First-principles data

[HSE] cubic GaTa4Te4S4 (space group F-43m, no. 216): computed band-gap energy = 0.00 eV
[MS1] U2N3 (space group P-3m1), (0001) surface, 11.3 Å film: work function Φ = 3.80 eV
[GGA-PBEsol] triclinic Zn4Cd2STe5 (space group P1, no. 1): lattice parameter a = 4.302 Å, lattice parameter b = 7.450 Å, cell parameter along the c axis = 11.38 Å
[HSE] rhombohedral Sc8C3O (space group R-3m, no. 166), neutral vacant oxygen site, 48-atom supercell, elemental reference states (remark: doubtful: it includes the strain energy of another functional's geometry): defect formation energy = 6.63 eV
[PET-MAD-S 1.6 (machine-learned potential)] GaAl4Sb5 (space group I-4m2): second-order elastic constant C44 = 35.05 GPa, isotropic Poisson ratio (VRH) = 0.276, hardness (Vickers, empirical estimate) = 4.010 GPa, longitudinal wave velocity of the polycrystalline aggregate = 4.401 km s⁻¹, polycrystalline transverse sound velocity = 2.446 km s⁻¹, Debye temperature Θ_D from the average sound velocity = 262.7 K
[PET-OMAD-S (machine-learned potential)] orthorhombic B2NP(110) surface (space group Pmc21, no. 26), film 5.0 angstroms in thickness: surface energy σ = 0.10 J m-2
[HSEsol+SOC] trigonal TlPbCsBr6(11-20) surface (space group P312, no. 149), film 3.8 angstroms in thickness: IP = 7.04 eV
[HSE] monoclinic SnY4PTe2 (space group P2/m, no. 10): D(E) averaged from about 0.4 eV below to about 0.4 eV above E_F = 0.259 states/eV per atom
[r²SCAN+rVV10] rhombohedral ordered W0.5Mo0.5STe (space group R3m, no. 160), molybdenum-site chromium, 1 of 4 replaced: lattice parameter a = 3.359 Å, cell parameter along the c axis = 39.85 Å, mean distance between the dopant and its 6 nearest neighbours = 2.515 Å, volume change per atom = -0.468 %
[DFT-LDA] orthorhombic Ga4PdPt3Y2 (space group C222, no. 21), gallium-site aluminum (site 2 of 3), 1 of 12 replaced (remark: doubtful: it includes the strain energy of another functional's geometry): substitutional energy = -0.45 eV
[HISS] Ti2WO6, film with its surfaces parallel to the (10-10) planes, thickness t ≈ 13 Å (ordered-cell indices), Mo substitution at the outermost Ti sites: magnetization M = 0.22 μB/atom
[r²SCAN] monoclinic Sn2Ge5C (space group Pm, no. 6), neutral native carbon interstitial, periodic cell with 32 atoms: D(E) averaged from about 0.4 eV below to about 0.4 eV above E_F = 0.147 states/eV per atom
[HSE] monoclinic CdLi4N2 (space group C2/m, no. 12): median photon energy of the optical transitions = 4.709 eV
[rev-vdW-DF2] orthorhombic PtYSi (space group Pnma, no. 62), neutral platinum on the silicon site, periodic cell with 24 atoms: D(E) averaged from about 0.4 eV below to about 0.4 eV above E_F = 0.483 states/eV per atom
[GGA-PBEsol] spinel magnesium scandium selenide, neutral vacant scandium site, 28-atom supercell, elemental reference states (remark: doubtful: the cell, or its vacuum, may be too small for this result): defect formation energy = 6.66 eV
[GGA-PBEsol] tetragonal americium oxychloride (AmOCl) (space group P4/nmm, no. 129), chlorine-site iodine, 1 of 8 replaced: substitutional energy = 1.43 eV